Calculated properties

At the SevenNet-l3i5 (machine-learned potential) level, AgHgN (P-6m2, #187) shows a lowest optical phonon at the zone centre (negative if imaginary) of 63.37 cm⁻¹.

According to HSE06@PBE, Mg6S3Te2Se (P31m, #157) (+1% biaxial strain in the (0001) plane) has a calculated smallest direct gap of 2.769 eV.

According to MACE-MPA-0 (machine-learned potential), Sc2PbSnO6 (Pmn2_1, #31) (remark: without LO-TO splitting) has a top optical phonon of 606 cm⁻¹.

At the DFT (PBE) level, CrAl5 (P6_322, #182) (+1.5% biaxial strain in the (0001) plane) shows a volume of 15.1 Å³ per atom.

At the DFT (PBEsol) level, a nanosheet of CdTeMoO6 (+3% uniaxial strain in its plane, at right angles to a shortest lattice vector, other dimensions held) shows an electron affinity of 4.82 eV.

According to GW (G₀W₀@PBE), CdI2-type MgI2 (+1.6% biaxial strain in the (0001) plane, other dimensions held) has a calculated band gap of 5.15 eV.

At the vdW-DF-cx level, Bi2S3 (R-3m, #166) (+0.75% biaxial strain in the (0001) plane) shows a calculated smallest direct gap of 0.632 eV. When Bi2S3 (Pnma) is measured, the smallest direct gap is 1.7 eV (electrodeposited film).

At the DFT (PBEsol) level, Re3Co5 (Pmm2, #25) shows a density of states within about 0.2 eV of the Fermi level of 1.012 states/eV per atom, a spin polarisation near the Fermi level of -21.88 % and a largest spin moment on one atom of 1.311 μB.

According to DFT (r2SCAN), delafossite CuTaN2 (R-3m, #166) (-2% uniaxial strain along [1-100]) has a hole mass (harmonic mean over directions) of 0.346 m_e, an energy relative to the unstrained cell of 5.638 meV/atom and a uniaxial stress, positive in tension of -7.049 GPa.

At the DFT (PBE) level, Pb2NbZrO6 (Fm-3m, #225) (+1% uniaxial strain along [110]) shows a density of 8.135 g/cm³, a mean distance to the nearest neighbour of 2.207 Å, a shortest distance from Nb to its first shell of neighbours of 2.021 Å, a longest distance from Nb to its first shell of neighbours of 2.027 Å and a mean transverse strain of -0.416 %.

According to r2SCAN0, Li2VNbO6 (Amm2) (on the lattice of Li2TaNbO6) has a calculated band gap of 4.87 eV.

According to GFN1-xTB (tight binding), InAlPAs (P3m1, #156) (+0.5% biaxial strain in the (0001) plane) has a lowest optical phonon at the zone centre (negative if imaginary) of 19.82 cm⁻¹.